Relaxed structures from a DFT study of these cases:
- interstitial O in NiSi2 (Fm-3m)
- a neutral Ni vacancy in NiSi2 (Fm-3m)
- O trapped at a vacancy of Ni in NiSi2 (Fm-3m)
- a neutral Si vacancy in NiSi2 (Fm-3m)
- O trapped at a vacancy of Si in NiSi2 (Fm-3m)
- O migration by the interstitial mechanism in NiSi2 (Fm-3m)

They can include metastable forms, forms that only their symmetry keeps from distorting, and reference structures, such as a clean host or a free molecule. Many lattices were held, and may come from another functional. Learned potentials proposed many of the starting structures, and made any amorphous part.

A supercell (64 Ni, 1 O and 128 Si atoms), relaxed in r2SCAN:
193
Lattice="0 10.7692 10.7692 10.7692 0 10.7692 10.7692 10.7692 0" pbc="T T T"
Si 4.092 4.037 1.288
Si 6.743 6.744 1.335
Si 9.428 9.436 1.346
Si 1.359 1.366 1.358
Ni 2.699 0.031 2.718
Ni 2.7 5.354 2.72
Ni 5.39 8.073 2.688
Ni 10.781 8.099 2.692
Ni 8.079 10.768 2.698
Ni 10.76 13.461 2.701
Si 4.32 1.197 3.755
Si 4.32 4.186 3.756
Si 6.793 4.034 3.988
Si 6.73 6.713 4.032
Si 9.438 6.738 4.033
Si 4.03 6.755 4.049
Si 6.735 9.411 4.04
Si 9.395 9.394 4.043
Si 9.431 12.1 4.046
Si 1.279 4.069 4.107
Si 12.109 9.438 4.052
Si 12.048 12.084 4.108
O 3.787 2.692 4.265
Ni 5.358 0.035 5.376
Ni 5.359 5.347 5.377
Ni 8.057 8.036 5.386
Ni 2.689 8.073 5.391
Ni 13.456 8.08 5.389
Ni 10.704 10.703 5.416
Ni 5.392 10.759 5.385
Ni 8.094 13.461 5.385
Ni 13.223 13.461 5.619
Si 6.721 1.366 6.718
Si 6.723 4.017 6.718
Si 9.422 4.032 6.727
Si 4.026 6.712 6.736
Si 6.715 6.691 6.725
Si 9.415 6.706 6.733
Si 12.116 6.718 6.731
Si 1.328 6.758 6.75
Si 4.04 9.416 6.733
Si 6.73 9.402 6.726
Si 9.394 9.369 6.744
Si 12.096 9.394 6.748
Si 14.793 9.44 6.735
Si 6.744 12.103 6.724
Si 9.413 12.104 6.744
Si 9.412 14.818 6.745
Si 3.969 4.064 6.795
Si 12.044 12.026 6.798
Si 14.74 12.088 6.794
Si 12.046 14.896 6.8
Ni 8.068 0.022 8.078
Ni 8.07 5.361 8.079
Ni 10.761 8.042 8.086
Ni 5.385 8.052 8.064
Ni 16.15 8.1 8.064
Ni 8.077 10.742 8.078
Ni 13.429 10.708 8.137
Ni 2.698 10.774 8.078
Ni 5.408 13.462 8.065
Ni 10.756 13.461 8.088
Ni 16.148 13.461 8.086
Ni 13.43 16.216 8.14
Si 9.42 1.356 9.426
Si 6.722 4.029 9.428
Si 9.421 4.027 9.427
Si 12.121 4.032 9.429
Si 6.731 6.716 9.418
Si 9.42 6.699 9.428
Si 12.113 6.707 9.434
Si 14.812 6.739 9.409
Si 4.034 6.757 9.45
Si 1.344 9.447 9.432
Si 4.045 9.414 9.408
Si 6.736 9.388 9.408
Si 9.424 9.399 9.424
Si 14.799 9.396 9.45
Si 17.497 9.437 9.418
Si 4.058 12.114 9.403
Si 6.756 12.108 9.399
Si 9.45 12.082 9.398
Si 12.101 12.105 9.432
Si 14.8 12.101 9.412
Si 17.491 12.123 9.429
Si 6.756 14.814 9.4
Si 9.447 14.84 9.396
Si 12.102 14.817 9.432
Si 14.801 14.821 9.413
Si 9.422 17.523 9.422
Si 12.104 9.372 9.451
Si 12.103 17.551 9.451
Ni 5.404 10.744 10.736
Ni 8.162 13.461 10.684
Ni 10.768 0.022 10.778
Ni 10.769 5.362 10.78
Ni 13.46 8.039 10.789
Ni 2.691 8.115 10.788
Ni 8.082 8.054 10.767
Ni 18.849 8.099 10.765
Ni 10.771 10.742 10.771
Ni 16.144 10.768 10.767
Ni 2.716 13.462 10.762
Ni 13.462 13.461 10.75
Ni 18.841 13.461 10.776
Ni 10.768 16.18 10.768
Ni 16.148 16.154 10.767
Si 6.86 12.063 11.986
Si 6.86 14.859 11.986
Si 9.417 4.03 12.125
Si 12.128 4.019 12.129
Si 6.73 6.723 12.117
Si 9.429 6.716 12.118
Si 12.121 6.696 12.133
Si 14.814 6.716 12.117
Si 4.045 9.438 12.115
Si 6.743 9.409 12.104
Si 9.439 9.39 12.113
Si 12.12 9.403 12.12
Si 14.806 9.411 12.113
Si 17.498 9.43 12.116
Si 4.092 12.116 12.056
Si 9.447 12.108 12.09
Si 12.125 12.103 12.104
Si 14.805 12.117 12.112
Si 17.499 12.11 12.115
Si 20.188 12.123 12.125
Si 9.447 14.813 12.09
Si 12.123 14.819 12.101
Si 14.806 14.806 12.111
Si 17.5 14.812 12.117
Si 9.438 17.533 12.11
Si 12.119 17.519 12.116
Si 14.807 17.511 12.111
Si 12.121 20.228 12.131
Ni 5.641 13.461 13.208
Ni 8.109 10.745 13.445
Ni 10.782 13.46 13.437
Ni 8.111 16.177 13.443
Ni 5.389 8.079 13.457
Ni 10.781 8.054 13.465
Ni 13.463 10.76 13.458
Ni 16.157 13.461 13.458
Ni 13.461 16.162 13.454
Ni 18.848 16.154 13.471
Si 12.11 6.715 14.823
Si 9.394 6.758 14.816
Si 6.729 9.438 14.801
Si 9.437 9.415 14.804
Si 12.115 9.416 14.809
Si 14.809 9.42 14.808
Si 6.792 12.118 14.757
Si 9.446 12.113 14.789
Si 12.122 12.114 14.801
Si 14.813 12.11 14.805
Si 17.503 12.116 14.809
Si 9.446 14.808 14.788
Si 12.122 14.808 14.8
Si 14.81 14.812 14.802
Si 17.503 14.805 14.811
Si 20.202 14.822 14.816
Si 12.114 17.506 14.806
Si 14.807 17.502 14.806
Si 17.502 17.511 14.809
Si 14.799 20.167 14.816
Ni 10.771 10.772 16.15
Ni 8.095 13.46 16.133
Ni 13.467 13.461 16.149
Ni 10.771 16.149 16.148
Ni 8.056 8.115 16.156
Ni 16.157 16.162 16.152
Ni 21.475 16.217 16.186
Si 9.413 9.446 17.502
Si 12.117 9.434 17.501
Si 9.422 12.12 17.497
Si 12.119 12.117 17.497
Si 14.816 12.114 17.494
Si 12.12 14.805 17.497
Si 14.815 14.808 17.494
Si 17.511 14.819 17.491
Si 14.806 17.506 17.502
Si 17.495 17.52 17.495
Si 20.163 17.552 17.512
Si 17.482 20.229 17.494
Ni 10.773 13.461 18.846
Ni 13.466 16.149 18.847
Ni 18.843 16.181 18.845
Ni 10.76 8.111 18.855
Si 12.122 12.122 20.198
Si 14.826 14.809 20.172
Si 17.502 17.533 20.176
Si 20.188 20.223 20.196
Ni 16.171 16.178 21.506

A supercell (63 Ni, 1 O and 128 Si atoms), relaxed in r2SCAN:
192
Lattice="0 10.7692 10.7692 10.7692 0 10.7692 10.7692 10.7692 0" pbc="T T T"
Si 1.327 1.399 1.283
Si 4.066 4.059 1.342
Si 6.747 6.741 1.345
Si 9.342 9.226 1.524
Ni 2.639 0.005 2.644
Ni 5.38 2.688 2.697
Ni 2.702 5.387 2.685
Ni 8.068 5.37 2.7
Ni 5.39 8.076 2.695
Ni 10.769 7.882 2.894
Si 3.996 1.348 4.008
Si 4.037 4.04 4.039
Si 6.721 4.03 4.045
Si 1.342 4.061 4.038
Si 4.043 6.732 4.038
Si 6.729 6.726 4.044
Si 6.764 9.423 4.017
Si 9.436 12.114 4.038
Si 12.1 12.114 4.039
Si 9.405 6.616 4.149
Si 9.433 9.397 4.059
Si 12.103 9.397 4.06
Ni 2.677 2.704 5.377
Ni 8.067 2.689 5.391
Ni 5.381 5.383 5.389
Ni 8.075 8.067 5.395
Ni 13.461 8.065 5.396
Ni 5.435 10.776 5.35
Ni 10.767 10.754 5.399
Ni 16.098 10.774 5.351
Si 6.677 1.358 6.7
Si 4.019 4.049 6.728
Si 6.721 4.034 6.735
Si 4.039 6.736 6.73
Si 6.73 6.721 6.737
Si 9.421 6.705 6.748
Si 12.116 6.704 6.749
Si 1.34 6.762 6.735
Si 4.088 9.425 6.691
Si 6.741 9.421 6.728
Si 9.426 9.405 6.745
Si 12.11 9.405 6.745
Si 14.796 9.418 6.729
Si 6.752 12.123 6.72
Si 9.427 12.122 6.725
Si 12.109 12.12 6.725
Si 14.785 12.121 6.723
Si 9.43 14.82 6.728
Si 12.108 14.821 6.729
Si 9.422 3.951 6.812
Ni 7.983 0.017 7.999
Ni 2.676 5.404 8.07
Ni 8.074 5.373 8.079
Ni 5.393 8.073 8.075
Ni 10.768 8.052 8.092
Ni 16.143 8.068 8.075
Ni 8.083 10.77 8.074
Ni 13.451 10.769 8.075
Ni 5.414 13.471 8.071
Ni 10.769 13.469 8.078
Ni 16.123 13.471 8.072
Si 6.703 4.049 9.415
Si 9.42 4.017 9.434
Si 12.117 4.016 9.435
Si 6.728 6.724 9.422
Si 9.418 6.708 9.437
Si 12.119 6.708 9.435
Si 14.809 6.72 9.424
Si 4.02 6.752 9.419
Si 4.05 9.432 9.4
Si 6.734 9.424 9.418
Si 9.423 9.416 9.425
Si 12.114 9.414 9.426
Si 14.803 9.421 9.418
Si 17.486 9.429 9.401
Si 1.393 9.497 9.363
Si 4.052 12.127 9.407
Si 6.738 12.118 9.422
Si 9.427 12.115 9.425
Si 12.11 12.116 9.426
Si 14.799 12.117 9.421
Si 17.485 12.126 9.407
Si 6.75 14.819 9.419
Si 9.427 14.822 9.426
Si 12.112 14.822 9.424
Si 14.788 14.821 9.417
Si 9.435 17.511 9.436
Si 12.104 17.512 9.435
Si 9.436 1.191 9.55
Ni 8.026 2.73 10.749
Ni 10.769 5.374 10.786
Ni 2.677 8.113 10.763
Ni 8.073 8.073 10.769
Ni 13.465 8.069 10.768
Ni 18.863 8.114 10.763
Ni 5.396 10.77 10.767
Ni 10.769 10.763 10.775
Ni 16.14 10.769 10.767
Ni 8.084 13.466 10.771
Ni 13.455 13.467 10.77
Ni 5.416 16.17 10.764
Ni 10.77 16.151 10.791
Ni 16.125 16.171 10.763
O 10.771 20.528 11.631
Si 9.403 4.028 12.117
Si 12.136 4.028 12.117
Si 6.716 6.733 12.111
Si 9.424 6.729 12.116
Si 12.115 6.728 12.117
Si 14.822 6.731 12.111
Si 4.053 9.438 12.105
Si 6.73 9.42 12.117
Si 9.418 9.419 12.12
Si 12.119 9.417 12.118
Si 14.807 9.418 12.115
Si 17.484 9.436 12.104
Si 4.036 12.125 12.106
Si 6.729 12.12 12.115
Si 9.421 12.112 12.122
Si 12.115 12.113 12.12
Si 14.808 12.12 12.113
Si 17.501 12.125 12.103
Si 20.209 12.167 12.056
Si 6.731 14.805 12.119
Si 9.426 14.795 12.132
Si 12.113 14.795 12.132
Si 14.807 14.806 12.117
Si 17.474 14.828 12.108
Si 9.424 17.478 12.146
Si 12.115 17.479 12.146
Si 14.792 17.51 12.113
Si 12.197 19.992 12.294
Ni 18.896 10.774 13.413
Ni 10.769 2.719 13.479
Ni 8.067 5.388 13.451
Ni 10.769 8.075 13.466
Ni 8.069 10.769 13.465
Ni 13.466 10.769 13.462
Ni 10.769 13.447 13.482
Ni 16.157 13.458 13.461
Ni 13.47 16.141 13.468
Ni 16.147 18.846 13.464
Si 9.412 6.735 14.806
Si 12.126 6.736 14.807
Si 6.712 9.428 14.806
Si 9.42 9.423 14.81
Si 12.116 9.424 14.809
Si 14.824 9.429 14.804
Si 6.719 12.111 14.811
Si 9.416 12.103 14.826
Si 12.121 12.102 14.825
Si 14.818 12.113 14.807
Si 17.539 12.119 14.777
Si 9.417 14.786 14.829
Si 12.12 14.787 14.828
Si 14.816 14.799 14.811
Si 17.501 14.809 14.804
Si 20.195 14.833 14.807
Si 14.808 17.495 14.813
Si 17.494 17.5 14.806
Si 14.772 20.192 14.786
Si 12.132 17.384 14.918
Ni 18.86 13.475 16.144
Ni 10.769 5.413 16.161
Ni 13.471 8.087 16.15
Ni 10.768 10.755 16.162
Ni 13.47 13.458 16.156
Ni 16.156 16.149 16.155
Ni 18.834 18.853 16.151
Ni 10.768 16.04 16.261
Si 9.395 9.43 17.506
Si 12.141 9.43 17.506
Si 9.41 12.101 17.517
Si 12.126 12.102 17.516
Si 14.857 12.129 17.47
Si 14.815 14.802 17.503
Si 17.518 14.818 17.496
Si 14.807 17.487 17.505
Si 17.498 17.501 17.499
Si 20.198 17.532 17.506
Si 17.446 20.191 17.46
Si 12.115 14.719 17.579
Ni 13.549 10.788 18.77
Ni 13.463 16.139 18.847
Ni 18.861 16.172 18.841
Ni 10.768 8.115 18.868
Ni 10.768 13.337 18.961
Si 20.145 20.269 20.131
Si 14.838 14.82 20.184
Si 17.519 17.521 20.19
Si 12.101 11.963 20.322
Ni 13.517 13.503 21.519

A supercell (64 Ni, 1 O and 127 Si atoms), relaxed in r2SCAN:
192
Lattice="0 10.7692 10.7692 10.7692 0 10.7692 10.7692 10.7692 0" pbc="T T T"
O 2.504 1.341 1.338
Si 4.034 4.061 1.32
Si 6.73 6.734 1.341
Si 9.437 9.435 1.339
Ni 2.706 5.397 2.698
Ni 8.058 5.374 2.691
Ni 10.736 8.047 2.7
Ni 5.388 8.077 2.691
Ni 8.085 10.768 2.692
Ni 13.444 10.682 2.779
Si 1.356 4.03 4.03
Si 4.032 4.037 4.037
Si 6.711 4.03 4.03
Si 4.041 6.733 4.039
Si 6.728 6.731 4.039
Si 9.403 6.72 4.039
Si 6.735 9.428 4.034
Si 9.422 9.425 4.036
Si 12.068 9.417 4.044
Si 9.439 12.121 4.025
Si 12.091 12.112 4.026
Si 4.035 1.32 4.061
Ni 2.707 2.697 5.397
Ni 8.058 2.691 5.373
Ni 0.011 5.391 5.391
Ni 5.383 5.385 5.385
Ni 10.758 5.387 5.386
Ni 2.698 8.076 5.387
Ni 8.072 8.077 5.387
Ni 13.445 8.074 5.387
Ni 5.389 10.771 5.386
Ni 10.739 10.762 5.414
Ni 16.159 10.755 5.402
Ni 8.073 13.463 5.387
Si 6.73 1.341 6.734
Si 4.041 4.039 6.733
Si 6.728 4.039 6.731
Si 9.403 4.04 6.719
Si 1.353 6.73 6.731
Si 4.041 6.731 6.732
Si 6.725 6.732 6.732
Si 9.417 6.732 6.732
Si 12.101 6.733 6.731
Si 4.04 9.423 6.729
Si 6.729 9.425 6.733
Si 9.405 9.425 6.743
Si 12.104 9.423 6.733
Si 14.8 9.416 6.732
Si 6.732 12.12 6.727
Si 9.409 12.116 6.737
Si 12.113 12.114 6.703
Si 14.811 12.112 6.733
Si 9.427 14.81 6.721
Si 12.126 14.81 6.726
Ni 10.737 2.7 8.047
Ni 5.388 2.691 8.077
Ni 2.698 5.386 8.076
Ni 8.072 5.387 8.077
Ni 13.445 5.389 8.073
Ni 0.01 8.069 8.069
Ni 5.383 8.078 8.078
Ni 10.758 8.079 8.078
Ni 2.704 10.764 8.066
Ni 8.06 10.772 8.089
Ni 13.458 10.769 8.072
Ni 10.775 13.462 8.063
Ni 8.085 16.157 8.072
Si 9.437 1.339 9.434
Si 6.735 4.034 9.428
Si 9.422 4.036 9.425
Si 12.068 4.045 9.416
Si 4.04 6.729 9.423
Si 6.729 6.733 9.424
Si 9.405 6.743 9.424
Si 12.104 6.734 9.422
Si 14.8 6.732 9.416
Si 1.356 9.431 9.431
Si 4.032 9.426 9.426
Si 6.713 9.432 9.432
Si 9.415 9.426 9.426
Si 12.109 9.423 9.423
Si 14.81 9.421 9.421
Si 17.503 9.42 9.42
Si 4.036 12.142 9.4
Si 6.716 12.123 9.421
Si 9.424 12.12 9.418
Si 12.115 12.116 9.418
Si 14.811 12.114 9.422
Si 17.512 12.116 9.425
Si 6.73 14.816 9.415
Si 9.431 14.811 9.42
Si 12.117 14.812 9.42
Si 14.812 14.809 9.423
Si 9.427 17.508 9.42
Si 12.125 17.506 9.421
Ni 13.443 2.781 10.68
Ni 8.086 2.692 10.768
Ni 5.389 5.386 10.771
Ni 10.739 5.414 10.762
Ni 16.158 5.402 10.756
Ni 2.705 8.066 10.765
Ni 8.06 8.089 10.771
Ni 13.458 8.072 10.769
Ni 5.366 10.782 10.782
Ni 10.767 10.772 10.772
Ni 16.164 10.77 10.77
Ni 8.078 13.471 10.76
Ni 13.463 13.463 10.767
Ni 10.776 16.168 10.768
Si 9.439 4.025 12.12
Si 12.092 4.027 12.112
Si 6.732 6.727 12.12
Si 9.409 6.737 12.116
Si 12.113 6.703 12.114
Si 14.81 6.733 12.113
Si 4.037 9.4 12.142
Si 6.716 9.421 12.123
Si 9.424 9.418 12.12
Si 12.115 9.418 12.116
Si 14.811 9.423 12.114
Si 17.512 9.425 12.116
Si 4.134 12.115 12.114
Si 6.764 12.116 12.116
Si 9.421 12.116 12.116
Si 12.12 12.117 12.117
Si 14.816 12.114 12.114
Si 17.543 12.115 12.114
Si 20.304 12.115 12.116
Si 6.715 14.81 12.107
Si 9.423 14.815 12.111
Si 12.113 14.812 12.114
Si 14.811 14.809 12.117
Si 17.512 14.805 12.113
Si 9.408 17.494 12.114
Si 12.112 17.529 12.117
Si 14.81 17.498 12.117
Si 12.089 20.205 12.119
Ni 5.364 13.449 13.449
Ni 8.073 5.388 13.462
Ni 10.776 8.064 13.462
Ni 8.078 10.759 13.471
Ni 13.463 10.767 13.464
Ni 10.765 13.463 13.463
Ni 16.164 13.458 13.458
Ni 21.508 13.517 13.516
Ni 13.457 16.159 13.462
Ni 16.159 18.828 13.473
Si 9.427 6.721 14.81
Si 12.125 6.726 14.811
Si 6.73 9.414 14.816
Si 9.431 9.419 14.811
Si 12.117 9.419 14.812
Si 14.812 9.423 14.809
Si 6.715 12.107 14.81
Si 9.423 12.111 14.814
Si 12.113 12.114 14.812
Si 14.811 12.117 14.809
Si 17.512 12.113 14.805
Si 9.414 14.808 14.807
Si 12.108 14.811 14.811
Si 14.809 14.807 14.807
Si 17.504 14.809 14.809
Si 20.186 14.822 14.822
Si 12.103 17.498 14.808
Si 14.8 17.499 14.815
Si 17.502 17.497 14.812
Si 14.813 20.174 14.825
Ni 8.086 8.072 16.157
Ni 10.776 10.768 16.168
Ni 13.457 13.461 16.159
Ni 16.154 16.156 16.156
Si 9.427 9.419 17.508
Si 12.125 9.42 17.506
Si 9.408 12.114 17.494
Si 12.112 12.117 17.529
Si 14.809 12.117 17.498
Si 12.103 14.808 17.498
Si 14.8 14.815 17.498
Si 17.502 14.812 17.497
Si 14.798 17.499 17.498
Si 17.503 17.5 17.5
Si 20.201 17.499 17.5
Si 17.502 20.184 17.501
Ni 16.159 13.473 18.828
Ni 16.152 18.842 18.842
Ni 18.84 21.535 18.84
Si 12.09 12.118 20.204
Si 14.812 14.826 20.173
Si 17.502 17.501 20.185
Si 20.184 20.176 20.176
Ni 18.84 18.841 21.535
Ni 21.505 21.483 21.482

A supercell (64 Ni, 1 O and 127 Si atoms), relaxed in r2SCAN:
192
Lattice="0 10.7692 10.7692 10.7692 0 10.7692 10.7692 10.7692 0" pbc="T T T"
Si 4.034 4.035 1.338
Si 6.737 6.745 1.35
Si 9.454 9.462 1.356
Ni 2.686 5.362 2.703
Ni 8.094 5.414 2.696
Ni 5.385 8.07 2.702
Ni 10.784 8.13 2.726
Ni 8.071 10.767 2.708
Si 12.401 12.224 3.483
Si 12.398 9.326 3.753
Si 4.086 1.328 3.979
Si 1.318 4.027 4.05
Si 4.027 4.005 4.027
Si 6.747 4.044 4.031
Si 4.036 6.708 4.037
Si 6.705 6.704 4.046
Si 9.425 6.759 4.049
Si 6.74 9.409 4.045
Si 9.366 9.405 4.105
Si 9.356 12.155 4.098
O 11.876 10.824 4.282
Ni 13.431 13.409 5.337
Ni 5.365 5.341 5.383
Ni 10.766 5.397 5.389
Ni 8.016 8.017 5.416
Ni 2.7 8.063 5.385
Ni 13.434 8.122 5.373
Ni 5.402 10.769 5.386
Ni 10.762 16.157 5.402
Ni 10.543 10.779 5.611
Si 6.731 1.34 6.723
Si 4.01 3.985 6.704
Si 6.723 4.012 6.731
Si 9.43 4.027 6.731
Si 1.348 6.721 6.73
Si 4.04 6.707 6.724
Si 6.704 6.677 6.741
Si 9.406 6.705 6.749
Si 12.104 6.757 6.73
Si 4.047 9.414 6.725
Si 6.724 9.416 6.744
Si 14.799 9.446 6.716
Si 6.723 12.125 6.741
Si 14.784 12.09 6.698
Si 9.402 14.838 6.749
Si 12.109 14.778 6.715
Si 9.359 9.344 6.792
Si 12.05 9.4 6.788
Si 12.053 12.146 6.785
Si 9.358 12.208 6.792
Ni 8.072 5.347 8.086
Ni 13.458 5.418 8.052
Ni 10.739 8.019 8.134
Ni 0.007 8.071 8.064
Ni 5.386 8.054 8.075
Ni 16.145 8.098 8.081
Ni 2.71 10.768 8.065
Ni 8.069 10.774 8.086
Ni 13.456 10.764 8.09
Ni 16.14 13.434 8.066
Ni 10.738 13.533 8.139
Ni 13.462 16.125 8.054
Si 9.443 1.336 9.433
Si 6.727 4.001 9.421
Si 9.433 4.005 9.439
Si 12.13 4.03 9.42
Si 4.041 6.697 9.4
Si 6.735 6.709 9.419
Si 9.419 6.675 9.45
Si 12.106 6.697 9.45
Si 14.806 6.737 9.42
Si 1.356 9.433 9.408
Si 4.058 9.428 9.398
Si 6.76 9.394 9.396
Si 9.412 9.416 9.43
Si 12.108 9.403 9.419
Si 14.799 9.429 9.439
Si 17.505 9.433 9.428
Si 4.049 12.123 9.404
Si 6.751 12.15 9.395
Si 9.411 12.129 9.433
Si 12.108 12.132 9.409
Si 14.804 12.103 9.429
Si 17.502 12.105 9.423
Si 6.722 14.829 9.425
Si 14.809 14.792 9.41
Si 9.421 17.532 9.432
Si 12.126 17.498 9.403
Si 12.109 14.842 9.451
Si 9.414 14.866 9.458
Ni 2.712 8.058 10.725
Ni 5.469 10.772 10.679
Ni 10.773 5.339 10.787
Ni 16.162 5.411 10.775
Ni 8.084 8.048 10.766
Ni 13.452 8.06 10.775
Ni 18.842 8.094 10.783
Ni 10.77 10.77 10.754
Ni 16.16 10.768 10.783
Ni 18.847 13.437 10.77
Ni 8.072 13.491 10.772
Ni 13.457 13.464 10.766
Ni 16.161 16.133 10.758
Ni 10.773 16.213 10.795
Si 4.181 9.355 11.972
Si 4.086 12.162 11.992
Si 12.19 20.322 12.047
Si 12.122 3.905 12.117
Si 9.437 3.991 12.128
Si 6.753 6.693 12.105
Si 9.433 6.699 12.114
Si 12.114 6.674 12.118
Si 14.799 6.721 12.129
Si 6.755 9.416 12.082
Si 9.432 9.409 12.106
Si 12.113 9.414 12.114
Si 14.808 9.413 12.118
Si 17.506 9.431 12.133
Si 6.723 12.123 12.089
Si 9.422 12.128 12.104
Si 12.115 12.116 12.115
Si 14.813 12.119 12.117
Si 17.533 12.105 12.125
Si 20.305 12.092 12.128
Si 6.741 14.841 12.118
Si 9.428 14.836 12.116
Si 12.115 14.831 12.111
Si 14.807 14.806 12.115
Si 17.515 14.792 12.11
Si 14.82 17.491 12.094
Si 9.437 17.555 12.141
Si 12.122 17.571 12.117
Ni 3.029 10.698 13.259
Ni 5.435 8.036 13.439
Ni 8.081 10.769 13.439
Ni 10.773 8.056 13.457
Ni 13.461 10.766 13.463
Ni 5.418 13.485 13.451
Ni 10.77 13.474 13.456
Ni 16.164 13.464 13.465
Ni 21.484 13.479 13.528
Ni 18.855 16.135 13.459
Ni 13.462 16.174 13.454
Si 9.423 6.715 14.808
Si 12.116 6.713 14.812
Si 6.751 9.417 14.789
Si 9.431 9.421 14.799
Si 12.118 9.412 14.809
Si 14.812 9.422 14.812
Si 6.746 12.118 14.793
Si 9.429 12.115 14.801
Si 12.116 12.12 14.811
Si 14.813 12.115 14.81
Si 17.514 12.13 14.816
Si 9.425 14.82 14.81
Si 12.116 14.819 14.807
Si 14.807 14.821 14.805
Si 17.475 14.838 14.812
Si 20.175 14.807 14.833
Si 12.105 17.496 14.815
Si 14.806 17.527 14.8
Si 17.518 17.488 14.801
Si 14.892 20.176 14.773
Ni 8.08 8.076 16.15
Ni 5.414 10.765 16.144
Ni 8.084 13.459 16.149
Ni 10.776 10.769 16.157
Ni 13.462 13.469 16.156
Ni 18.776 13.53 16.191
Ni 16.13 16.197 16.155
Si 9.426 9.424 17.5
Si 12.126 9.421 17.498
Si 9.431 12.115 17.505
Si 12.122 12.117 17.531
Si 14.814 12.125 17.497
Si 12.113 14.816 17.505
Si 14.804 14.829 17.497
Si 17.47 14.863 17.511
Si 14.788 17.545 17.489
Si 17.489 17.524 17.503
Si 20.192 17.508 17.502
Si 17.501 20.195 17.498
Ni 8.072 10.769 18.836
Ni 10.778 13.459 18.846
Ni 16.159 13.486 18.833
Ni 18.832 16.19 18.861
Si 14.828 14.859 20.158
Si 17.494 17.532 20.205
Si 20.184 20.183 20.179
Si 12.136 12.12 20.291
Ni 13.544 13.537 21.452
Ni 21.504 21.485 21.471
